Formula & Symmetry & System & Theory & Remark & Result \\
\hline
non-crystalline In-Zn oxide of metal composition In:Zn = 2:1 & - & Zn atom (bonded to 4 O; 3.08 Å from the defect) at interstitial H (charge -1; as H on metal; nearest metals In at 1.8 Å, In at 2.0 Å, Zn at 2.9 Å, Zn at 3.1 Å and In at 3.4 Å) & HSE06 on r²SCAN geometries & such values missed their lab check; a learned potential made the glass; usually not the lowest form at this charge & ⁶⁷Zn quadrupole coupling constant (C_Q) 18.3 MHz \\
bare bixbyite Y2O3(111) & - & O atom (in CH3O; bonded to C, and to 2 Y of the surface) of reacted MeOH (split into CH3O (on Y) and H (on O)), coverage 0.52 per nm² & r²SCAN ΔSCF on r²SCAN+rVV10 geometries & its lab check passed, but had no case like this; other products may be lower & binding energy E$_b$ of the oxygen 1s level with respect to the vacuum level of the surface without adsorbates (calibrated to one measured line) 535.61 eV; O 1s BE shift from the substrate signal 1.80 eV; initial-state component of the O 1s binding energy shift with respect to the substrate line 0.76 eV; relaxation contribution to the O 1s chemical shift with respect to the substrate peak 1.04 eV \\
the gas-phase dissociative electron attachment e⁻ + MgPhCl → MgPh⁻ + Cl & - & - & r²SCAN-D4//ωB97X-D3(BJ) & not checked against measurements & thermochemical threshold E$_{th}$(0 K) 3.76 eV \\
organosilicate glass (SiCOH) with one methyl group to three Si (modelled as Si30C10O55H30) & - & reaction Si-O + CH3OH → Si-OCH3 + H-O of one molecule with one Si-O bond, at one 1.62 Å bond picked as typical, with the attacked Si bonded to 4 O, and the leaving O to 2 Si at an angle of 136° to the bond, before the molecule comes & r²SCAN+rVV10 & the glass is a bond-switching model & net Bader charge of the silicon atom under attack 3.27 e; Bader charge on the leaving O atom -1.63 e \\
antipolar orthorhombic (Pbca) Hf$_{0.5}$Zr$_{0.5}$O$_2$ doped with 3.12 cat.% Ba, charge-compensated by oxygen vacancies on 1.56% of the O sites & - & clamped to the polar phase's (001) plane at -1% biaxial strain, in its own lowest orientation, one quasi-random Zr16Hf15BaO63 cell & DFT (LDA) & not checked against measurements & energy difference from the polar Pca2_1 film, E − E$_{film}$(Pca2_1) -19.9 meV per formula unit \\
aqueous CH3C(O)OOH oxidation of Si-C in Si(OSiH$_3$)$_2$(OH)-CH$_3$, a cluster model for low-k organosilicate glass & - & 3 further explicit waters, etchant at 1 mol/L, multistep oxidation & ωB97M-V/SMD//B3LYP-D4 & this method missed its lab check; probably too high, as this functional overestimates saddles with a long O-O bond & Gibbs energy of the second transition state relative to the separated reactants (C-O forms, Si-C breaks, O-O breaks and 3 H transfers, 25 °C) 160.1 kJ/mol \\
shorted thin-film capacitor of wurtzite-structured Al$_{0.67}$Sc$_{0.33}$N(0001) with Ti-terminated TiN(111) as top and bottom electrodes & - & 8 cation planes thick, ordered alloy with zigzag chains of the rarer cation, rock-salt TiN strained to fit the film, abrupt single-domain model, with Pt in place of the metal of the electrode's first plane at its top interface, polarized toward the top interface & PBEsol on r²SCAN+rVV10 geometries & not checked against measurements; the electrode is strained by up to 5.6%; an electrode reconstructed & internal electric field along the film normal (positive along the polarization) 8.5 MV/cm \\
(101)-oriented α-cristobalite SiO$_2$ with surface concentrations of 2.4 × 10¹⁴ OSi(CH3)3/cm² and 2.4 × 10¹⁴ OH/cm² & - & S atom (in a molecule with no bond to the surface; bonded to 3 O and C) of intact adsorbed MeSO3H, coverage 0.61 per nm² & r²SCAN+rVV10 & one of several forms of this termination & minimum S–O bond length 1.43 Å; longest S-O bond distance 1.56 Å; d(S–C) 1.76 Å; Δz above the uppermost heavy atom of the adsorbate-free surface -0.7 Å \\
slab of N-terminated rocksalt TaN(111) (7 atomic layers) sandwiched between two C11b WSi$_2$(110) electrodes & - & listed from the bottom up, matched at 3:7:3 surface cells, strained by up to 3.4%, each crystal's close-packed rows turned from the last one's by 19° then 19° & DFT (PBEsol) & the same calculation in r2SCAN missed its lab check; an idealized interface; a lower structure may exist; a layer is distorted or partly rebuilt; counted to the lower form of the bare face & interfacial work of adhesion between the TaN and the underlying WSi$_2$ 2.21 J m-2; work of adhesion of the top WSi$_2$ on TaN 1.74 J m-2 \\
the fourth transition state in the aqueous cleavage of the Si-O bond of SiF3-OAl(OH)3⁻ (a cluster model of a silicate of Al) by HF with H3O⁺ & - & 3 further explicit waters, etchant at 1 mol/L, its parts already together, associative path; at this point: H transfer & B3LYP-D4/C-PCM & - & silicon–oxygen separation along the bond to the leaving group 1.816 Å; modulus of the imaginary frequency ω$_i$ 290 cm^-1 \\
gaseous FeF2(CO) & - & name: carbonyldifluoroiron & binary-encounter-Bethe (BEB) theory on G0W0 levels//ωB97X-D3(BJ) & not checked against measurements & electron-impact TICS at 70 eV 8.26 Å²; electron-impact TICS at 100 eV 8.80 Å²; electron-impact TICS at 200 eV 8.13 Å²; electron-impact TICS at 500 eV 5.48 Å²; electron-impact TICS at 1000 eV 3.53 Å² \\
non-crystalline In-Ga oxide of metal composition In:Ga = 1:1 & - & O atom (bonded to 1 In and 2 Ga; 3.71 Å from the defect) at an O vacancy with one H 3.7 Å away (charge -1; as H on metal; the missing O was bonded to 1 In and 2 Ga; the metals nearest to the vacant site are In at 1.5 Å, In at 2.0 Å, In at 2.4 Å, In at 3.3 Å and Ga at 3.3 Å) & DFT (r2SCAN) & not checked against measurements; a learned potential made the glass; it may ionize in a larger cell; metals trap two of the electrons, and in HSE06 such forms are almost never as stable as charge +1; without the cell's charged background, about 0.2 eV higher per unit of positive charge; with the core hole its sign may differ & initial-state oxygen 1s core-electron binding energy minus its mean value in the film without defects 0.28 eV; defect-induced initial-state shift in the O 1s binding energy of the same atom -0.01 eV \\
rutile TiO2 & P42/mnm & W on Ti's site, charge 0, spin 1, about Cs symmetry, nucleus: Ti with 6 O at 1.99 to 2.06 Å, with the most spin & PBEsol on HSE06 geometries & hardly checked against measurements for such a metal; the orbital term is left out, and may be large & A$_{dip}$(⁴⁷Ti) (A∥ = A$_{iso}$ + 2A_dip) 3.42 MHz \\
uncovered Ir(111) surface & - & etch step CH3Cl(g) → CH3 (on 1 Ir) + Cl (on 3 Ir) (CH3Cl breaking its C-Cl bond), 1.02 nm² cell & r²SCAN+rVV10 & - & Bader charge on the reacting C atom in the transition state -0.10 e; Bader charge on the reacting Cl atom in the transition state -0.32 e \\
Si(110):H (1 H per top Si) & - & etch step (*Si)(*SiH)2SiI + I2(g) → (*SiH)2SiI2 + *SiI (I2 breaking the Si-Si back bond), 1.25 nm² cell & RPBE//r²SCAN+rVV10 & not checked against measurements & energy of reaction from isolated reactants to product at the most favorable site sampled 0.95 eV \\
decomposition of AlI$_3$* to AlI$_2$* + I* over aluminum-terminated Al$_3$Ti(110) with preadsorbed chlorine (10.0 atoms/nm²) & - & 1.4 nm² cell & rev-vdW-DF2 & this method missed its lab check on clean surfaces' barriers; the layer has a lower arrangement that the search missed; the surface itself rearranges; may include a further rebuilding of the surface; it binds differently on the clean surface & E$_{TS}$(covered) − E$_{TS}$(clean), both relative to the gas phase 2.91 eV \\